{"formula": "K3NdV2O8", "sg": "P21/m", "xc": "PBE+U", "E_form [eV/atom]": -2.7}